crystal; case; method; remark; result
the reaction SiH2F* → SiHF* + H* on Ru/Si-terminated CsCl-type RuSi(110); -; rev-vdW-DF2; this method missed its lab check; activation energy from the adsorbed reactant 0.54 eV
α-cristobalite SiO2(101) with 4.9 Si-H per nm²; etch step (*O)3SiH + H2O(g) → (*O)3Si(OH) + H2(g) (H2O replacing H), in-plane cell area of 1.63 nm²; r²SCAN+rVV10; -; product Si-O bond length (new bond) 1.62 Å